Simulation summary

Calculations on LaMn$_2$Au$_4$ (#139) with DFT-r2SCAN yield a density of 12.67 g/cm³, an energy above competing phases of -19 meV/atom, a cohesive energy of 4.05 eV/atom and a states at Fermi level of 0.56 per eV per atom.
With DFT-r2SCAN, we obtain for FeAl2Ge (I4mm) a density of 4.54 g/cm³, an energy above competing phases of 205 meV/atom, a cohesive energy of 3.92 eV/atom and a states at Fermi level of 0.33 per eV per atom.
Calculations on InNbWN$_4$ (#129) with DFT-r2SCAN yield a density of 7.45 g/cm³, an energy above competing phases of 309 meV/atom, a cohesive energy of 5.46 eV/atom and a states at Fermi level of 0.06 per eV per atom.
Calculations on V$_6$Mo$_{13}$N$_{20}$ (#162) with DFT-r2SCAN yield a density of 7.89 g/cm³, an energy above competing phases of 106 meV/atom, a cohesive energy of 5.75 eV/atom and a states at Fermi level of 0.30 per eV per atom.